β-ZrF₄(100) carrying one extra ZrF₄ formula unit, ligand transfer F* + HBr → Br* + HF, which hands Br to the added Zr atom (originally bonded to 6 F), 1.54 nm² slab cell; r2SCAN+rVV10; Bader charge of the reacting Zr atom at the transition state: 2.83 e; Bader charge of the reacting F atom at the transition state: -0.69 e; Bader charge of the reacting H atom at the transition state: 0.45 e; Bader charge of the reacting Br atom at the transition state: -0.39 e